Computed values

AuCo2Sn2 (P3m1, No. 156) (under 3 GPa) was studied in DFT-r2SCAN, where its electronic DOS in a window of about ±0.2 eV centered on the Fermi energy equals 0.713 states/eV per atom, its spin polarization around the Fermi energy equals -58.45 % and its maximum local spin moment equals 1.374 Bohr magnetons.
Within DFT-r2SCAN, CSc2 (P-3m1, No. 164) (-1% equibiaxial strain in (0001)) is found to have an electronic DOS in a window of about ±0.2 eV centered on the Fermi energy of 0.745 states/eV per atom, a ⟨vF⟩ of 2.236 10⁵ m/s, a strain energy of 2.850 meV/atom and a mean biaxial stress (tension positive) of -2.631 GPa.
Within HISS+SOC, AuCaGe2Ni (I-4m2, No. 119) is found to have an electronic DOS in a window of about ±0.2 eV centered on the Fermi energy of 0.360 states/eV per atom.
BCFe2 (Amm2, No. 38) was studied in DFT-PBEsol, where its electronic DOS in a window of about ±0.2 eV centered on the Fermi energy equals 0.830 states/eV per atom, its ⟨vF⟩ equals 2.324 10⁵ m/s, its spin polarization around the Fermi energy equals -42.69 %, its polycrystalline shear modulus in the Voigt-Reuss-Hill approximation equals 119.4 GPa, its VRH Young's modulus equals 318.0 GPa and its maximum local spin moment equals 1.176 Bohr magnetons.
Within DFT-HSE06, MoPt4 (I4/m, No. 87) ((001) in-plane biaxial strain of +1%, no out-of-plane cell relaxation) is found to have an electronic DOS in a window of about ±0.2 eV centered on the Fermi energy of 0.656 states/eV per atom, a strain energy of 5.768 meV/atom and a mean biaxial stress (tension positive) of 5.989 GPa.
AsIrPd5 (P4/mmm, No. 123) was studied in LDA+SOC, where its electronic DOS in a window of about ±0.2 eV centered on the Fermi energy equals 1.129 states/eV per atom and its maximum local spin moment equals 0.009 Bohr magnetons.
As2CoPd2Rh (P-4m2, No. 115) was studied in AM05, where its electronic DOS in a window of about ±0.2 eV centered on the Fermi energy equals 0.176 states/eV per atom.
Within AM05, Co5NiTi (P4/mmm, No. 123) (lattice parameters set to TiNiPt5 values) (remark: doubtful) is found to have an electronic DOS in a window of about ±0.2 eV centered on the Fermi energy of 1.733 states/eV per atom, a spin polarization around the Fermi energy of -83.13 % and a maximum local spin moment of 1.679 Bohr magnetons.
Within DFT-HSE06, GeNb2SiV2 (P4mm, No. 99) is found to have an electronic DOS in a window of about ±0.2 eV centered on the Fermi energy of 0.385 states/eV per atom.
GeSc2 (P-3m1, No. 164) was studied in optPBE-vdW, where its electronic DOS in a window of about ±0.2 eV centered on the Fermi energy equals 1.345 states/eV per atom, its ⟨vF⟩ equals 1.848 10⁵ m/s, its C11 equals 68.90 GPa, its C12 equals 29.54 GPa, its C13 equals 30.59 GPa and its C33 equals 52.36 GPa.
Within DFT (LDA), InPd2Sr (P6_3/mmc, No. 194) is found to have an electronic DOS in a window of about ±0.2 eV centered on the Fermi energy of 0.447 states/eV per atom.
Within DFT-HSE06, AlCHfSc2 (P4/mmm, No. 123) is found to have an electronic DOS in a window of about ±0.2 eV centered on the Fermi energy of 0.313 states/eV per atom.
FeB-type SiTi (under +2.25% shear between [100] and [010]) was studied in MGGAC, where its electronic DOS in a window of about ±0.2 eV centered on the Fermi energy equals 0.262 states/eV per atom.
PtSi2 (Fm-3m, No. 225) was studied in GAM, where its electronic DOS in a window of about ±0.2 eV centered on the Fermi energy equals 0.280 states/eV per atom and its ⟨vF⟩ equals 6.777 10⁵ m/s.
GaPtTa (P6_3/mmc, No. 194) was studied in DFT (LDA), where its electronic DOS in a window of about ±0.2 eV centered on the Fermi energy equals 0.651 states/eV per atom.
Within r²SCAN+SOC, FeHfNiSi2 (I-4m2, No. 119) ([001] axis strained uniaxially by -0.8%) is found to have an electronic DOS in a window of about ±0.2 eV centered on the Fermi energy of 0.492 states/eV per atom, a strain energy of 0.846 meV/atom and a uniaxial stress (tension positive) of -2.246 GPa.
TiTaVRh (F-43m) was studied in DFT-HSE06, where its electronic DOS in a window of about ±0.2 eV centered on the Fermi energy equals 0.937 states/eV per atom and its ⟨vF⟩ equals 3.013 10⁵ m/s.
Within PBEsol+SOC, CoGeIrMn (F-43m, No. 216) (under 6 GPa) is found to have an electronic DOS in a window of about ±0.2 eV centered on the Fermi energy of 0.291 states/eV per atom, a maximum local spin moment of 3.256 Bohr magnetons and a maximum absolute m_orb over all atomic sites of 0.057 Bohr magnetons.
Within SG4, La2TaNb3Co4 (C222) is found to have an electronic DOS in a window of about ±0.2 eV centered on the Fermi energy of 0.662 states/eV per atom.
BNiRh2Sc (P4/mmm, No. 123) was studied in MS0, where its electronic DOS in a window of about ±0.2 eV centered on the Fermi energy equals 0.057 states/eV per atom.
Within DFT-PBEsol, Mn2PdSc3 (P4/mmm, No. 123) is found to have an electronic DOS in a window of about ±0.2 eV centered on the Fermi energy of 0.997 states/eV per atom, a spin polarization around the Fermi energy of -56.69 %, a polycrystalline shear modulus in the Voigt-Reuss-Hill approximation of 41.51 GPa, a VRH Young's modulus of 107.4 GPa, a C11 of 117.0 GPa and a C12 of 47.89 GPa.
HfS3Se3V2 (P3m1, No. 156) (lattice parameters set to HfSn2S3Se3 values) was studied in PBEsol+SOC, where its electronic DOS in a window of about ±0.2 eV centered on the Fermi energy equals 0.758 states/eV per atom, its maximum local spin moment equals 1.394 Bohr magnetons and its maximum absolute m_orb over all atomic sites equals 0.033 Bohr magnetons.
1T-Se2Ta was studied in r²SCAN+D3(BJ), where its electronic DOS in a window of about ±0.2 eV centered on the Fermi energy equals 0.510 states/eV per atom and its ⟨vF⟩ equals 5.289 10⁵ m/s.
AlBaSr2 (P4mm, No. 99) (lattice parameters set to Sr2CaAl values) was studied in DFT-PBEsol, where its electronic DOS in a window of about ±0.2 eV centered on the Fermi energy equals 0.932 states/eV per atom and its ⟨vF⟩ equals 2.550 10⁵ m/s.
Within DFT-PBEsol, AsIn2N (P3m1, No. 156) (+3% equibiaxial strain in (10-10)) is found to have an electronic DOS in a window of about ±0.2 eV centered on the Fermi energy of 0.209 states/eV per atom, a Drude plasma energy ħω_p averaged over directions of 2.453 eV, an orientation-averaged ρλ product of 40.39 10⁻¹⁶ Ω m², a strain energy of 14.42 meV/atom and a mean biaxial stress (tension positive) of 3.481 GPa.
Within DFT-PBEsol, NbMoSi4 (P4/mmm) is found to have an electronic DOS in a window of about ±0.2 eV centered on the Fermi energy of 0.244 states/eV per atom, a polycrystalline shear modulus in the Voigt-Reuss-Hill approximation of 160.4 GPa, a VRH Young's modulus of 379.8 GPa, a C11 of 321.0 GPa, a C12 of 149.7 GPa and a C13 of 103.0 GPa.
CeAu2Mg (Fm-3m) was studied in PBEsol+SOC (remark: doubtful: the average over energy may be far from the value at the Fermi level itself, and can even change the other way), where its electronic DOS in a window of about ±0.2 eV centered on the Fermi energy equals 2.049 states/eV per atom.
Within WC, B4InP4Sb (Imm2, No. 44) is found to have an electronic DOS in a window of about ±0.2 eV centered on the Fermi energy of 0.088 states/eV per atom.
AgGaTa (P4/nmm, No. 129) (lattice parameters set to VAgGa values) was studied in DFT-HSE06, where its electronic DOS in a window of about ±0.2 eV centered on the Fermi energy equals 0.396 states/eV per atom.
Within DFT-PBEsol, Hf2OZr2 (P-3m1, No. 164) is found to have an electronic DOS in a window of about ±0.2 eV centered on the Fermi energy of 0.835 states/eV per atom, a Drude plasma energy ħω_p averaged over directions of 3.367 eV, a basal-plane Drude plasma energy ħω_p of 3.395 eV, a free-carrier plasma energy in the c direction of 3.310 eV, an orientation-averaged ρλ product of 14.32 10⁻¹⁶ Ω m² and a basal-plane ρλ of 14.42 10⁻¹⁶ Ω m².
NbNi2 (Cmcm) was studied in DFT-HSE06, where its electronic DOS in a window of about ±0.2 eV centered on the Fermi energy equals 0.370 states/eV per atom.
Within optB88-vdW, LaPRh (I4_1md, No. 109) is found to have an electronic DOS in a window of about ±0.2 eV centered on the Fermi energy of 0.550 states/eV per atom.